Calculations on Ge-site Ga in Al₃Au₄Sr₂Ge (P-4m2) (1 in 4) with PET-MAD-S 1.6 (machine-learned potential) yield a substitutional energy of -0.41 eV.
With HSE06, we obtain for Al-site Zr in Rh2O3(II)-type Al₂O₃ (1 in 16) (remark: doubtful: it includes the strain energy of another functional's geometry) a substitutional energy of 1.98 eV.
Calculations on S-site Cl in Sc₄PSe₂S (P2/m) (1 in 4) with r2SCAN+SOC (remark: doubtful: it includes the strain energy of another functional's geometry) yield a substitutional energy of 1.63 eV.
With r2SCAN, we obtain for Si-site Ge in AlCo₂Si₂ (P-3m1) (1 in 18) a substitutional energy of 0.78 eV.
With LDA, we obtain for Co-site Ir in AlCoSi (F-43m) (1 in 8) a substitutional energy of -0.32 eV.
Calculations on Ge-site Mg in argutite (GeO₂) (1 in 8) with r2SCAN (remark: doubtful) yield a substitutional energy of 2.02 eV.
With r2SCAN+rVV10, we obtain for Cu-site Pd (site 1 of 2) in Cu₂Yb (P6₃/mmc) (1 in 24) a substitutional energy of -1.08 eV.
Calculations on In-site Zn in InNbMg₂ (P4/mmm) (1 in 8) with SevenNet-0 (machine-learned potential) yield a substitutional energy of 0.19 eV.
With PBEsol, we obtain for Ba-site K in Bi₃PtBa (P1) (1 in 6) a substitutional energy of 1.37 eV.
Calculations on Ca-site La in Ir₃RuCa₂Si₄ (P-4m2) (1 in 8) with HSE06 yield a substitutional energy of -1.00 eV.
Calculations on Ni-site Zr (14-fold site) in Ni₂Ge (P6₃/mmc) (1 in 24) with mBEEF (remark: doubtful: it includes the strain energy of another functional's geometry) yield a substitutional energy of -0.16 eV.
Calculations on Nb-site W in Al₄RuNbTi₂ (Pmmm) (1 in 4) with r2SCAN+SOC (remark: doubtful: it includes the strain energy of another functional's geometry) yield a substitutional energy of 0.81 eV.
With SevenNet-0 (machine-learned potential), we obtain for Si-site Cr in HP3-SiS₂ (1 in 8) a substitutional energy of 0.88 eV.
Calculations on Sn substituting for Ga (12-fold site) in Zr3IrGa5 (P31m) (1 in 15) with BEEF-vdW (remark: doubtful: it includes the strain energy of another functional's geometry) yield a substitutional energy of 0.94 eV.
Calculations on Si-site As (site 4 of 4) in Ni₃Co₅Si₄ (Pm) (1 in 8) with PBEsol yield a substitutional energy of 1.11 eV.
With r2SCAN, we obtain for Sb substituting for Ge (site 2 of 9) in Ge9Si5 (Cm) (1 in 27) a substitutional energy of 1.22 eV.
Calculations on O-site Si (next to 2 Mg and 2 Ti) in pseudobrookite Ti₂MgO₅ (1 in 30) with HSE06 yield a substitutional energy of 10.82 eV.
With r2SCAN, we obtain for Hg substituting for Ga (site 1 of 2) in Ag2Ga3Al6 (R-3m) (1 in 12) a substitutional energy of 0.55 eV.
Calculations on Se substituting for As in Ag2ZnAsS4 (I-4) (1 in 4) with r2SCAN+SOC (remark: doubtful: the cells may differ in a second way, such as a distortion that only some of them made, so their differences needn't come from the stated change) yield a substitutional energy of 1.24 eV.
With optB88-vdW, we obtain for Zn substituting for Au in Pd3AuBi6Sb2 (R-3) (1 in 4) (remark: doubtful: it includes the strain energy of another functional's geometry) a substitutional energy of 0.43 eV.
With LDA, we obtain for Ga-site Pb (5-fold site) in Ga₆Pu (P4/nbm) (1 in 24) (remark: not the ground state; doubtful: it includes the strain energy of another functional's geometry) a substitutional energy of 1.02 eV.
Calculations on In-site Sn in InScLa (P4/nmm) (1 in 8) with SOGGA (remark: doubtful: it includes the strain energy of another functional's geometry) yield a substitutional energy of -1.01 eV.
Calculations on Zr-site Na (site 1 of 2) in TaZr₄Hf₃N₈ (R-3m) (1 in 8) with HSE06 yield a substitutional energy of 1.35 eV.
Calculations on Hf substituting for Y (site 1 of 2) in Y3Sc2InN6 (C2/m) (1 in 9) with r2SCAN+SOC yield a substitutional energy of -0.54 eV.
Calculations on Te-site Sb in Mo₂WS₅Te (P3m1) (1 in 7) with rVV10 yield a substitutional energy of 0.75 eV.
Calculations on Nb-site Re (5-fold site) in gamma-Nb₄N₃ (I4/mmm) (1 in 20) with r2SCAN+SOC (remark: doubtful: it includes the strain energy of another functional's geometry) yield a substitutional energy of 2.94 eV.
Calculations on Sn substituting for Sb in A15 V3Sb (Pm-3n) (1 in 8) with PBEsol yield a substitutional energy of 0.57 eV.
Calculations on Se-site P (10-fold site) in Bi₂Sr₂O₂Se₃ (C2/m) (1 in 9) with HSE06 (remark: doubtful: the cell isn't fully relaxed) yield a substitutional energy of 2.29 eV.
Calculations on Au-site Zn in AuPd₈Ca₃ (R3m) (1 in 4) with PET-OMat-S (machine-learned potential) yield a substitutional energy of -0.19 eV.
With HSE06, we obtain for La-site Sr in tetragonal VLaO₄ (I4₁/amd) (1 in 6) a substitutional energy of 5.32 eV.
With r2SCAN+SOC, we obtain for C-site Si (next to 6 Ti) in Ga₂TaTi₃C₂ (P3m1) (1 in 8) a substitutional energy of 3.81 eV.
Calculations on Rh-site Ru in GaRhVTi (F-43m) (1 in 8) with r2SCAN+rVV10 yield a substitutional energy of 0.54 eV.